[transition-state theory on ωB97M-V//r2SCAN+rVV10 with a CCSD(T) cluster correction] α-cristobalite SiO2(101) surface with a single-silanol density of 4.9 nm⁻², reaction O-AlMe2* → O-Al(CH2)* + CH4 (hydrogen transfer between ligands; following O-H* + AlMe3 → O-AlMe2* + CH4; the grafted Al is bonded to one O and one OH of the surface), 1.63 nm² surface cell (remark: not checked against measurements; a lower path may exist): decadic logarithm of the kinetic constant for passing over the barrier, k in s⁻¹, at 100 °C = -32.1, decadic logarithm of the kinetic constant for passing over the barrier, k in s⁻¹, at 200 °C = -22.6, decadic logarithm of the kinetic constant for passing over the barrier, k in s⁻¹, at 300 °C = -16.3, decadic logarithm of the kinetic constant for passing over the barrier, k in s⁻¹, at 400 °C = -11.9
[transition-state theory on r2SCAN+rVV10] stepped Si(001)-(2×1) with rebonded SB steps, H-terminated except at the reaction site, reaction H2Se(g) → SeH* + H* (dissociative adsorption) at two neighbouring rebonded atoms at a step's foot (bare Si and bare Si), 4.73 nm² surface cell (remark: this method missed its lab check on barriers): log10[k(800 °C)/s⁻¹], starting from the adsorbed state = 11.6
[transition-state theory on HSE06-D3(BJ)//r2SCAN+rVV10] otherwise H-covered Si(001)-2×1, reaction NH3(g) → NH2* + H* (dissociative adsorption) at the two atoms of one dimer (bare Ge and bare Ge), 2.36 nm² cell (remark: r2SCAN+rVV10 missed its lab check on barriers): log10[k(800 °C)/s⁻¹], starting from the adsorbed state = 6.7, log10[k(1000 °C)/s⁻¹], starting from the adsorbed state = 7.6
[transition-state theory on HSE06-D3(BJ)//r2SCAN+rVV10 with a ωB97M-V cluster correction] H-Ge(100) surface (2×1, 1 H on each dimer atom), etch step (*Ge)2(*GeH)GeF + HF(g) + H2O(g) → (*Ge)2GeF2 + *GeH2 + H2O(g) (HF breaking the Ge-Ge dimer bond, with H2O as the proton's relay), 1.28 nm² surface cell (remark: r2SCAN+rVV10 missed its lab check on barriers): log base 10 of the per-second reaction rate constant of the adsorbed species at 25 °C = -10.6, log base 10 of the per-second reaction rate constant of the adsorbed species at 250 °C = -1.2, log base 10 of the per-second reaction rate constant of the adsorbed species at 600 °C = 3.8